DFT results

| formula | symmetry | theory | result |
|---|---|---|---|
| GdLu3O6 | Pm | r²SCAN | volume 13.3 Å³ per atom |
| ScSbS3 | Pnma | r2SCAN+rVV10 | energy of formation -1.23 eV per atom |